Calculated properties

With r2SCAN, we obtain for Ba7Cu3H17 in P31c, no. 159 a stiffness coefficient c11 of 49.8 GPa, a stiffness coefficient c12 of 19.0 GPa, a stiffness coefficient c13 of 22.3 GPa, a stiffness coefficient c33 of 70.7 GPa, a stiffness coefficient c44 of 15.8 GPa and a stiffness coefficient c15 of -0.4 GPa.
Calculations on GaCmI in P-3m1, no. 164 with r2SCAN+rVV10 yield a Cm spin moment magnitude (with SOC) of 6.71 μB.
With r2SCAN, we obtain for Rb3PbHg2F9 in P-3m1, no. 164 an effective mass of electrons of 0.42 m_e.
Calculations on C5H4CaN2O5 in P2_1/c, no. 14 with r2SCAN + spin-orbit coupling yield a valence-band spin splitting of 0.00 meV, a k-linear spin-splitting coefficient of the valence band of 0.00 eV Å, a spin splitting of the conduction band of 0.00 meV and a linear spin-splitting coefficient of the conduction band of 0.00 eV Å.